Calculated properties

Compound & Symmetry & Case & Functional & Remark & Result \\
\hline
CoNiCuSn2 & P3m1 & on the lattice of CoNiCuAl2 & r2SCAN & - & DOS near E$_F$ (about ±0.2 eV) 0.417 states/eV per atom \\
FeRhCoSi & F$\bar{4}$3m, #216 & +2% uniaxial strain along [001] & MACE-MPA-0 (machine-learned potential) & - & strain-induced change in total energy 1.053 meV/atom; uniaxial stress (tension positive) 1.264 GPa \\
Ti$_3$TaNb$_2$W$_3$Al$_3$ & Imm2, #44 & -1% biaxial strain in the (001) plane & PBEsol & without LO-TO splitting & highest-frequency Γ mode without LO–TO splitting 343 cm-1 \\
GaIn$_2$BP$_4$ & Pm, #6 & - & r2SCAN & - & wavenumber of the lowest-lying optical phonon at the Brillouin zone centre (negative if imaginary) 63.31 cm-1 \\